Simulation summary

1. amorphous phase of In-Ga-Zn-O with 2:3:1 cation stoichiometry, Zn atom (bonded to 5 O; to 4 O without the defect; 2.58 Å from the defect) at an O vacancy (charge +2; the missing O was bonded to 2 In, 1 Ga and 1 Zn; nearest metals In at 2.1 Å, Ga at 2.2 Å, In at 2.3 Å, Zn at 2.6 Å and In at 3.2 Å): r2SCAN (remark: not checked against measurements; a learned potential made the glass; without the cell's charged background, about 0.2 eV higher per unit of positive charge; with the core hole its sign may differ) Zn 1s XPS binding energy shift (initial-state approximation) referenced to the mean of all Zn sites in the defect-free film 0.14 eV, initial-state zinc 1s core-electron binding energy minus that of the same atom without the defect 0.32 eV